Computed values

LaNiP [P6₃/mmc] was studied in DFT (r2SCAN), where its heat of formation equals -1.26 eV per atom.

dirubidium trimolybdate (Rb₂Mo₃O₁₀) [C2/c] was studied in DFT (r2SCAN), where its volume per atom equals 17.6 Å3/atom.